Calculated properties

Compound  Space group  Method  Result
C<sub>10</sub>H<sub>8</sub>IN<sub>3</sub>NiO  No. 12  r²SCAN+rVV10  electrons per atom (filled shells, N 2p) 3.3; band centre from the valence band top (filled shells, N 2p) -5.88 eV; electrons per atom (filled shells, H 1s) 0.7; band centre from the valence band top (filled shells, H 1s) -6.55 eV; electrons per atom (filled shells, I 5p) 5.5; band centre from the valence band top (filled shells, I 5p) -1.23 eV
PdCuSbS<sub>3</sub>  No. 19  DFT (r2SCAN)  electrons per atom (filled shells, Cu 3d) 9.7; band centre from the valence band top (filled shells, Cu 3d) -2.01 eV; electrons per atom (filled shells, Pd 4d) 8.9; band centre from the valence band top (filled shells, Pd 4d) -3.06 eV; electrons per atom (filled shells, Sb 5s) 1.8; band centre from the valence band top (filled shells, Sb 5s) -8.75 eV
C7H5ClN2O2  P-1  r²SCAN+rVV10  electrons per atom (filled shells, N 2p) 3.5; band centre from the valence band top (filled shells, N 2p) -5.00 eV; electrons per atom (filled shells, Cl 3p) 5.0; band centre from the valence band top (filled shells, Cl 3p) -3.75 eV
RhPtBa<sub>2</sub>O<sub>6</sub>  No. 12  DFT (r2SCAN)  electrons per atom (filled shells, Ba 5p) 5.9; band centre from the Fermi level (filled shells, Ba 5p) -11.40 eV; electrons per atom (filled shells, Pt 5d) 7.6; band centre from the Fermi level (filled shells, Pt 5d) -4.29 eV; electrons per atom (filled shells, Rh 4d) 7.1; band centre from the Fermi level (filled shells, Rh 4d) -3.10 eV
Ga<sub>4</sub>ZnNi  No. 140  DFT (r2SCAN)  electrons per atom (filled shells, Ga 4p) 2.2; band centre from the Fermi level (filled shells, Ga 4p) -4.10 eV
AlPt<sub>15</sub>Mn<sub>4</sub>  No. 123  DFT (r2SCAN)  electrons per atom (filled shells, Mn 3d) 5.5; band centre from the Fermi level (filled shells, Mn 3d) -2.85 eV; electrons per atom (filled shells, Pt 5d) 9.0; band centre from the Fermi level (filled shells, Pt 5d) -3.51 eV; electrons per atom (filled shells, Al 3p) 2.1; band centre from the Fermi level (filled shells, Al 3p) -5.06 eV
Fe<sub>5</sub>WV<sub>4</sub>  No. 123  DFT (r2SCAN)  electrons per atom (filled shells, V 3d) 3.9; band centre from the Fermi level (filled shells, V 3d) -2.35 eV; electrons per atom (filled shells, W 5d) 5.1; band centre from the Fermi level (filled shells, W 5d) -2.74 eV; electrons per atom (filled shells, Fe 3d) 6.7; band centre from the Fermi level (filled shells, Fe 3d) -2.97 eV
Al<sub>2</sub>Pd<sub>5</sub>Ge  No. 55  DFT (r2SCAN)  electrons per atom (filled shells, Ge 4p) 2.7; band centre from the Fermi level (filled shells, Ge 4p) -4.62 eV
Sn<sub>3</sub>AuRh<sub>4</sub>La<sub>2</sub>  No. 115  DFT (r2SCAN)  electrons per atom (filled shells, La 5d) 2.0; band centre from the Fermi level (filled shells, La 5d) -2.48 eV; electrons per atom (filled shells, La 4f) 0.2; band centre from the Fermi level (filled shells, La 4f) -1.68 eV; electrons per atom (filled shells, Rh 4d) 8.5; band centre from the Fermi level (filled shells, Rh 4d) -2.27 eV
TlRu<sub>2</sub>Y<sub>3</sub>  No. 123  DFT (r2SCAN)  electrons per atom (filled shells, Tl 6p) 2.1; band centre from the Fermi level (filled shells, Tl 6p) -1.99 eV
MnPt12In3  P4/mmm  DFT (r2SCAN)  electrons per atom (filled shells, Mn 3d) 5.5; band centre from the Fermi level (filled shells, Mn 3d) -2.83 eV; electrons per atom (filled shells, Pt 5d) 9.0; band centre from the Fermi level (filled shells, Pt 5d) -3.22 eV; electrons per atom (filled shells, In 5s) 1.2; band centre from the Fermi level (filled shells, In 5s) -6.45 eV
SnCrNi<sub>2</sub>O<sub>6</sub>  No. 146  r²SCAN+U  electrons per atom (filled shells, Sn 5p) 0.9; band centre from the Fermi level (filled shells, Sn 5p) -5.21 eV; electrons per atom (filled shells, O 2p) 5.0; band centre from the Fermi level (filled shells, O 2p) -3.67 eV
CaTlAsI<sub>6</sub>  No. 149  r²SCAN+rVV10  electrons per atom (filled shells, Tl 6s) 2.0; band centre from the valence band top (filled shells, Tl 6s) -4.03 eV; electrons per atom (filled shells, Tl 6p) 1.0; electrons per atom (filled shells, As 4s) 2.0; band centre from the valence band top (filled shells, As 4s) -10.23 eV; electrons per atom (filled shells, As 4p) 2.7
CoLi<sub>2</sub>F<sub>4</sub>  No. 12  r²SCAN+U  electrons per atom (filled shells, Co 3d) 7.2; band centre from the valence band top (filled shells, Co 3d) -2.23 eV; electrons per atom (filled shells, F 2p) 5.8; band centre from the valence band top (filled shells, F 2p) -3.95 eV
PtSc<sub>6</sub>Sb<sub>2</sub>  No. 189  DFT (r2SCAN)  electrons per atom (filled shells, Sb 5p) 4.1; band centre from the Fermi level (filled shells, Sb 5p) -3.44 eV
Ba3BiO6  P21/c  DFT (r2SCAN)  electrons per atom (filled shells, O 2p) 5.1; band centre from the Fermi level (filled shells, O 2p) -1.25 eV